Calculated properties

Ag₃Hf₂F₁₄ [P-1] by DFT (r2SCAN) -> bulk elastic modulus 38 GPa
A15 trichromium silicide by DFT (r2SCAN) -> bulk elastic modulus 147 GPa
CuCdVO4 [Cmcm], (100) surface by DFT (PBEsol) -> surface energy γ 0.54 J m-2
Ca₃Ga₄O₉ [Cmm2] by DFT (r2SCAN) -> bulk elastic modulus 104 GPa
BaPd₃Sn [Imma] by r²SCAN+rVV10 -> bulk elastic modulus 72 GPa
NiIn₁₅Se₁₆S₈ [Cm] by r²SCAN+rVV10 -> magnetic moment per atom 0.00 Bohr magnetons per atom
Ba₂SrTeO₆ [R-3] by r²SCAN+U ΔSCF, scaled to measurement -> estimated position of the lowest-energy 4f–5d absorption of trivalent cerium 3.35 eV
Hf₈N₅ [P-4m2] by DFT (r2SCAN) -> mean atomic volume 14.2 A^3/atom